hydroxylated (101) face of α-cristobalite SiO2 with 4.9 OH nm⁻² present as single silanols, band of the skeletal bend at B bonded to two Cl and O (one mode per cell) at the reacting site after the step O-H* + BCl3 → O-BCl2* + HCl, simulation cell of 1.6 nm² by r²SCAN+rVV10 (remark: such values missed their lab check in r2SCAN+rVV10; the product may have lower forms; less sure, as it couples to atoms that were held) → ω_harm 500 cm-1, harmonic band position after H → D exchange 499 cm-1